A (100) film of Zr2AlSi2 (about 8 Å thick (on the ordered crystal's own axes), with Ga for the outermost Al) was studied in N12-SX, where its D(E) averaged from about 0.2 eV below to about 0.2 eV above E_F equals 0.338 states/eV per atom.

Within WC, the SnZr2 (100) surface [I4/mmm, no. 139] (9.3-Å-thick slab) is found to have a D(E) averaged from about 0.2 eV below to about 0.2 eV above E_F of 1.270 states/eV per atom.

the ordered Zr0.5Ti0.5B2 (11-20) surface [P6/mmm, no. 191] (7.7-Å-thick slab) was studied in r2SCAN+D3(BJ), where its D(E) averaged from about 0.2 eV below to about 0.2 eV above E_F equals 0.400 states/eV per atom.

GaIrRuV [F-43m, no. 216] was studied in vdW-DF-cx, where its D(E) averaged from about 0.2 eV below to about 0.2 eV above E_F equals 1.032 states/eV per atom, its mean carrier speed at the Fermi energy equals 1.561 10⁵ m/s, its spin polarization around the Fermi energy equals 78.44 % and its highest spin moment of any atom equals 0.896 μ_B.

the GePdPt (100) surface [P4/nmm, no. 129] (5.7-Å-thick slab) was studied in r2SCAN+SOC (remark: doubtful), where its D(E) averaged from about 0.2 eV below to about 0.2 eV above E_F equals 0.452 states/eV per atom.

Within r2SCAN, the CuFe2Hf3 (110) surface [P4/mmm, no. 123] (4.4-Å-thick slab) (remark: doubtful) is found to have a D(E) averaged from about 0.2 eV below to about 0.2 eV above E_F of 0.770 states/eV per atom.

the GaRu4Ti5 (110) surface [P4/mmm, no. 123] (6.5-Å-thick slab) was studied in HSE06, where its D(E) averaged from about 0.2 eV below to about 0.2 eV above E_F equals 0.614 states/eV per atom.

the ordered TiTa0.5Nb0.5C2 (110) surface [P4mm, no. 99] (8.8-Å-thick slab) was studied in r2SCAN+SOC, where its D(E) averaged from about 0.2 eV below to about 0.2 eV above E_F equals 0.201 states/eV per atom.

Within r2SCAN, the Al2B2Fe3 (110) surface [Cmmm, no. 65] (8.5-Å-thick slab) is found to have a D(E) averaged from about 0.2 eV below to about 0.2 eV above E_F of 0.449 states/eV per atom, a spin polarization around the Fermi energy of -18.31 % and a highest spin moment of any atom of 2.591 μ_B.

Within r2SCAN, the Mo5V (100) surface [Cmmm, no. 65] (8.8-Å-thick slab) (remark: doubtful) is found to have a D(E) averaged from about 0.2 eV below to about 0.2 eV above E_F of 0.724 states/eV per atom.

Within PBEsol+D3, the (001) surface of Li2AuSn2 [I41/amd] (4.9 Å film) (remark: doubtful) is found to have a D(E) averaged from about 0.2 eV below to about 0.2 eV above E_F of 0.611 states/eV per atom.

Within r2SCAN, a (101) film of PdAuAl4 (about 14 Å thick ({111} on the underlying cubic axes), with Ga for the outermost Al) (remark: doubtful) is found to have a D(E) averaged from about 0.2 eV below to about 0.2 eV above E_F of 0.422 states/eV per atom.

A (110)-oriented slab of BiTaTi2 (roughly 12 Å in thickness, outermost Bi sites occupied by As) was studied in HSE06, where its D(E) averaged from about 0.2 eV below to about 0.2 eV above E_F equals 0.557 states/eV per atom.

Within HISS, the ordered Hf1.5Zr0.5CN (11-20) surface [R3m, no. 160] (8.1-Å-thick slab) is found to have a D(E) averaged from about 0.2 eV below to about 0.2 eV above E_F of 0.247 states/eV per atom.

the Cr5V4 (110) surface [I4/mmm, no. 139] (18.3-Å-thick slab) was studied in PBEsol, where its D(E) averaged from about 0.2 eV below to about 0.2 eV above E_F equals 0.841 states/eV per atom.

the AlMgNi2 (110) surface [Fm-3m, no. 225] (6.2-Å-thick slab) was studied in mBEEF, where its D(E) averaged from about 0.2 eV below to about 0.2 eV above E_F equals 0.571 states/eV per atom.

The (10-10) surface of SrPd2In [P63/mmc] (7.9 Å film) was studied in r2SCAN (remark: doubtful), where its D(E) averaged from about 0.2 eV below to about 0.2 eV above E_F equals 0.507 states/eV per atom.

the Au8SnZn2 (100) surface [C2/m, no. 12] (14.1-Å-thick slab) was studied in r2SCAN, where its D(E) averaged from about 0.2 eV below to about 0.2 eV above E_F equals 0.278 states/eV per atom.

GeInN2Ti4 [P-6m2, no. 187] was studied in r2SCAN+SOC, where its D(E) averaged from about 0.2 eV below to about 0.2 eV above E_F equals 0.522 states/eV per atom.

Within HSE06, the Co6Ge6Li (10-11) surface [P6/mmm, no. 191] (11.2-Å-thick slab) is found to have a D(E) averaged from about 0.2 eV below to about 0.2 eV above E_F of 0.306 states/eV per atom.

Within r2SCAN, As3Pd4Sr2 [I-4m2, no. 119] (remark: doubtful) is found to have a D(E) averaged from about 0.2 eV below to about 0.2 eV above E_F of 0.457 states/eV per atom.

Within r2SCAN+SOC, the CaGaIrSn (010) surface [Cmc21, no. 36] (10.5-Å-thick slab) (remark: doubtful) is found to have a D(E) averaged from about 0.2 eV below to about 0.2 eV above E_F of 0.495 states/eV per atom.

Within MS-PBEl, MoSi3C4 [Cm] is found to have a D(E) averaged from about 0.2 eV below to about 0.2 eV above E_F of 0.284 states/eV per atom.

the Al5Co2NiRu2 (11-20) surface [R-3m, no. 166] (8.2-Å-thick slab) was studied in LDA, where its D(E) averaged from about 0.2 eV below to about 0.2 eV above E_F equals 0.726 states/eV per atom.